DFT results

crystal & symmetry & case & method & remark & change in the rigid work of separation per O atom (from the pure crystal's) [eV] & peak traction (in rigid separation, estimated at r2SCAN's peak opening) [GPa] & relative change in the peak traction (from the pure crystal's, estimated at r2SCAN's peak opening) [%] \\
\hline
TaN & #187 & cleavage along a (10$\bar{1}$0) plane doped with O at N sites, WC-type, 1/4 O per primitive surface cell (2.95 per nm²), neutral, cleavage plane between layers spaced 1.70 Å, one side N-terminated, the other Ta-terminated & RPBE on rescaled r²SCAN geometries & not checked against measurements; may be of another magnetic state & -2.81 & 49.3 & -10.8 \\